Computed values

According to HSE06-D3(BJ)//r2SCAN+rVV10, the reaction BCl3 → BCl2* + Cl* (dissociative adsorption) on adsorbate-free α-quartz SiO$_2$(0001) slab capped by siloxane linkages (1.44 nm² cell) (remark: r2SCAN+rVV10 missed its lab check on barriers; may be largely strain) has an activation energy from the adsorbed state of 3.48 eV, a saddle-point energy relative to the reactant asymptote of 3.07 eV, a reverse activation energy of 0.45 eV and an overall E$_a$ (max. rise from any state to a later state) of 3.48 eV. At the HSE06-D3(BJ)//r2SCAN+rVV10 with a ωB97M-V cluster correction level, the etch step (*Si)GeH2Cl + HCl(g) → *SiH + GeH2Cl2(g) (HCl breaking the last Ge-Si back bond) on Si(111), with one H on each top Si atom (1.15 nm² cell) (remark: r2SCAN+rVV10 missed its lab check on barriers) shows an activation energy from the adsorbed state of 2.05 eV, a saddle-point energy relative to the separated-reactant asymptote of 1.80 eV and an activation energy of the reverse reaction starting from the adsorbed products of 2.18 eV.